Computed values

r2SCAN meta-GGA run on Ta4Nb3Mo4 in C2/m finished: permittivity at 633 nm (ε1) = -4.0, permittivity at 633 nm (ε2) = 24
r2SCAN meta-GGA run on orthorhombic IrPV in No. 62 finished: computed band gap = 0.28 eV
r²SCAN+rVV10 run on trigonal Br6ErRbSr in No. 163 finished: electron density of states mass = 7.8 m_e, effective density of conduction states at 300 K = 5.5e+20 per cm³, distance to the next conduction band = 0.00 eV, hole mass = 5.1 m_e, hole density of states mass = 11 m_e, effective density of valence states at 300 K = 9e+20 per cm³
r2SCAN meta-GGA run on trigonal AgCu2Ga2Sc in No. 164 finished: resistivity times mean free path along worst axis = 11.4 ×10⁻¹⁶ Ω m²